CaNi2As2 in No. 139, (1 0 3) surface | RPBE | adsorption energy of whole H2O in RPBE -0.48 eV
YNi2Ge3 in I4/mmm | r2SCAN | mean energy of a set of vacancies 1.28 eV
CoScTe in No. 216, (1 1 0) surface | HSE06, as a correction to r²SCAN+rVV10 | ionisation energy by HSE06 3.61 eV | electron affinity by HSE06 2.31 eV
In2AsTe in No. 123 | r²SCAN+rVV10 | volume 26.0 Å³ per atom
MgRh3 in No. 44 | PBEsol | volume 13.9 Å³ per atom
LaHSiO3 in No. 190 | r2SCAN | bulk modulus 106 GPa
Nb3W2B6 in No. 65 | r2SCAN | energy of formation -0.67 eV per atom
CuNi7Ta16O48 in No. 2 | r²SCAN+U | bulk modulus 209 GPa
CdZn4Se5 in No. 119 | r²SCAN+rVV10 | shear modulus 25 GPa | Young's modulus 67 GPa
DyEr3 in No. 194, (0001) surface | r2SCAN | adsorption energy of whole H2 in r2SCAN -0.10 eV
TaNbO4 in No. 80 | HSE06 | computed band gap 1.28 eV
Ti2TaSn in No. 63 | r2SCAN | density 9.17 g/cm³ | energy above competing phases -9 meV/atom | cohesive energy 5.45 eV/atom | states at Fermi level 0.86 per eV per atom
Mn6AlGe in No. 123, nonmagnetic calculation | r2SCAN | computed band gap 0.00 eV
Nb4GaC3 in No. 194, (10-10) surface | r2SCAN | surface energy 2.21 J/m²
BiCuOTe in P4/nmm, (102) surface | r2SCAN | adsorption energy of whole H2O in r2SCAN -0.64 eV
Ti2V2O7 in No. 12 | r²SCAN+U | volume 12.1 Å³ per atom
MgPd6Sb in No. 123, (2 0 1) surface | r2SCAN | surface energy 1.25 J/m²
Mg2Ni3Si Laves phase, (11-20) surface, nonmagnetic calculation | r²SCAN+rVV10 | surface energy 2.21 J/m²
ZnIn2SnSb4 in No. 121 | evGW0 from r²SCAN | least direct gap by evGW0 0.57 eV
Dy2CdS4 in Fd-3m, (311) surface | r2SCAN | surface energy 0.74 J/m²
HfCoAl2 in Cmcm | r2SCAN | spin polarisation of the current, negative for the minority spin 0.00 % | lowest plasma frequency of any direction 2.77 eV | highest plasma frequency of any direction 4.77 eV | resistivity times mean free path 15.6 10⁻¹⁶ Ω m² | resistivity times mean free path, along the best axis 10.9 10⁻¹⁶ Ω m² | resistivity times mean free path, along the worst axis 28.3 10⁻¹⁶ Ω m²
Y3InO6 in No. 148, (21-34) surface | band alignment in G0W0 (on r²SCAN's bands) | ionisation energy by G0W0 at the most stable face 6.82 eV | electron affinity by G0W0 at the most stable face 1.06 eV
Ta2PdSe6 in No. 12 | r²SCAN+rVV10 | barrier to sliding 5.03 meV/Å² | barrier to sliding, at the harder gap if there are two 5.03 meV/Å²
ZnBeSi2N4 in No. 7 | DD-r²SCANH with spin-orbit coupling | computed band gap 6.88 eV